First-principles data

Cmc21 disilicon dinitride oxide (010) on top of P63/mmc tungsten diselenide (0001) by r2SCAN+rVV10 with HSE06 band edges → valence offset (film less substrate) -2.47 eV, conduction offset (film less substrate) 2.76 eV
Fm-3m NaF(100) on Ia-3 In2O3(100) by r2SCAN+rVV10 with HSE06 band edges → valence offset (film less substrate) -2.17 eV, conduction offset (film less substrate) 4.07 eV
P-421m barium tritelluride (100) on top of R-3m Ba3Nb2O8 (01-12) by r2SCAN+rVV10 with HSE06 band edges → valence offset (film less substrate) 1.93 eV, conduction offset (film less substrate) -2.88 eV
Cmcm sodium tetrafluoroaluminate (010) on top of Pm-3m barium stannate (110) by r2SCAN+rVV10 with HSE06 band edges → valence offset (film less substrate) -3.50 eV, conduction offset (film less substrate) 3.21 eV
R-3 CaSnF6 (01-12) on top of P63/mmc tungsten diselenide (0001) by r2SCAN+rVV10 with HSE06 band edges → valence offset (film less substrate) -5.88 eV, conduction offset (film less substrate) 0.680 eV
P21/c XeF3(10-1) on F-43m CdS(111)A by r2SCAN+rVV10 with HSE06 band edges → valence offset (film less substrate) -0.871 eV, conduction offset (film less substrate) 1.25 eV
C2/m magnesium metavanadate (10-1) on top of P63/mmc molybdenum diselenide (0001), coincidence cell 2 by r2SCAN+rVV10 with HSE06 band edges → valence offset (film less substrate) -3.19 eV, conduction offset (film less substrate) -0.610 eV
Pnma Sr3GeO (100) on top of Pm-3m barium stannate (110) by r2SCAN+rVV10 with HSE06 band edges → valence offset (film less substrate) 3.34 eV, conduction offset (film less substrate) 1.42 eV
Fm-3m strontium oxide (100) on top of I-42d copper gallium sulfide (101), coincidence cell 2 by r2SCAN+rVV10 with HSE06 band edges → valence offset (film less substrate) -0.598 eV, conduction offset (film less substrate) 1.99 eV
P4/nmm tungsten trioxide (001) on top of P-421m AgYTe2 (001) by r2SCAN+rVV10 with HSE06 band edges → valence offset (film less substrate) -2.10 eV, conduction offset (film less substrate) -1.88 eV
P-62m calcium monophosphide (10-10) on top of I-42d copper indium sulfide (110) by r2SCAN+rVV10 with HSE06 band edges → valence offset (film less substrate) 0.520 eV, conduction offset (film less substrate) 0.358 eV
P-3m1 neodymium oxide (0001) on top of P-3m1 CaMg2As2 (0001) by r2SCAN+rVV10 with HSE06 band edges (remark: 4f levels left out) → valence offset (film less substrate) -2.84 eV, conduction offset (film less substrate) 0.593 eV